Calculated properties

HSE06 on r2SCAN geometries gives an O atom (neighbours Ga at 1.83 Å (which has 4 O), In at 2.10 Å (3 O), In at 2.23 Å (6 O); 4.22 Å from the defect) at an O vacancy holding one H (charge 0; as H on metal; the missing O was bonded to 2 In and 1 Zn; nearest metals Zn at 1.9 Å, In at 2.2 Å, In at 2.2 Å, In at 3.2 Å and Zn at 3.2 Å) in low-density amorphous InGaZnO$_4$ (5.53 g/cm³) (remark: a learned potential made the glass; it may ionize in a larger cell; this form is never the stable one in HSE06) an integrated s spin density within the atom's PAW sphere of 0.009 electrons and a n$_p$↑ − n$_p$↓ within the atomic PAW sphere of 0.057 electrons.